DFT results

compound & space group & system & functional & remark & result \\
\hline
Ru$_{4}$AuAl$_{5}$ & P4/mmm & - & LDA & - & density of states within about 0.2 eV of the Fermi level 0.532 states/eV per atom \\
SrCa2Au3 & P4/mmm & - & LDA & - & density of states within about 0.2 eV of the Fermi level 0.677 states/eV per atom \\
BaY$_{2}$O$_{2}$ (100) & I4/mmm & 7.9 Å film & HSE06 & - & density of states within about 0.2 eV of the Fermi level 0.620 states/eV per atom \\
VNiGe & P21/m & (010) surface, 8.1 Å film & r2SCAN & - & density of states within about 0.2 eV of the Fermi level 0.837 states/eV per atom \\
Zr$_{2}$PdH$_{2}$ & I4/mmm & - & HSE12s+SOC & - & density of states within about 0.2 eV of the Fermi level 0.588 states/eV per atom \\
TiAg & - & (101)-cut slab, about 14 Å thick, with Cu for the outermost Ag & BLYP & - & density of states within about 0.2 eV of the Fermi level 0.744 states/eV per atom \\
PtCuAl & F-43m & - & vdW-DF3-opt1 & - & density of states within about 0.2 eV of the Fermi level 0.354 states/eV per atom; mean Fermi velocity 8.722 10⁵ m/s \\
Ti4C3O & R-3m & (11-20) surface, 7.6 Å film & r2SCAN+rVV10 & - & density of states within about 0.2 eV of the Fermi level 0.346 states/eV per atom \\
PtPd$_{5}$ (010) & C2/m & 8.2 Å film & r2SCAN+SOC & - & density of states within about 0.2 eV of the Fermi level 1.964 states/eV per atom \\
BaCuSi (100) & P4/nmm & 6.2 Å film & r2SCAN+SOC & - & density of states within about 0.2 eV of the Fermi level 0.571 states/eV per atom \\
ZrMoTe$_{4}$ & Cm & nanosheet, 1 layer & v2-sregTM & doubtful: the average over energy may be far from the value at the Fermi level itself, and can even change the other way & density of states within about 0.2 eV of the Fermi level 0.727 states/eV per atom \\
YCu$_{4}$Zn$_{2}$ (100) & I4/mmm & 15.9 Å film & HISS & - & density of states within about 0.2 eV of the Fermi level 0.335 states/eV per atom \\
Ca$_{2}$NiCuSn$_{4}$ (010) & Amm2 & 6.5 Å film & BEEF-vdW & - & density of states within about 0.2 eV of the Fermi level 0.612 states/eV per atom \\
hcp Ba (0001) & P6$_{3}$/mmc & 14.2 Å film & MS-PBEl & - & density of states within about 0.2 eV of the Fermi level 1.923 states/eV per atom \\
NbRu$_{2}$Al (110) & P4/mmm & 6.5 Å film & LDA & - & density of states within about 0.2 eV of the Fermi level 0.800 states/eV per atom \\
LaScPd$_{2}$Ga$_{2}$ & - & (10-10)-cut slab, about 12 Å thick, with Al for the outermost Ga & PBEsol & - & density of states within about 0.2 eV of the Fermi level 0.773 states/eV per atom \\
YNi$_{4}$Sb$_{2}$ (100) & P4$_{2}$/mnm & 7.4 Å film & optB86b-vdW & - & density of states within about 0.2 eV of the Fermi level 1.265 states/eV per atom \\
BaMg$_{2}$AgGa (100) & I4mm & 9.3 Å film & optB88-vdW & - & density of states within about 0.2 eV of the Fermi level 0.779 states/eV per atom \\
Nb$_{8}$Pt & I4/mmm & - & r2SCAN & - & density of states within about 0.2 eV of the Fermi level 0.784 states/eV per atom \\
YNiCuZn & R3m & (11-20) surface, 8.3 Å film & LDA & - & density of states within about 0.2 eV of the Fermi level 0.604 states/eV per atom \\
LaY$_{4}$Se$_{5}$ & R-3m & - & TM & - & density of states within about 0.2 eV of the Fermi level 0.528 states/eV per atom \\
RuIr$_{3}$ (10-11) & P6$_{3}$/mmc & 9.6 Å film & optB88-vdW & - & density of states within about 0.2 eV of the Fermi level 1.204 states/eV per atom \\
Pd$_{5}$Sn (010) & Cmmm & 11.4 Å film & PBEsol & - & density of states within about 0.2 eV of the Fermi level 0.918 states/eV per atom \\
Ni$_{2}$InTe (010) & Pbcm & 10.2 Å film & HSE06 & - & density of states within about 0.2 eV of the Fermi level 0.473 states/eV per atom \\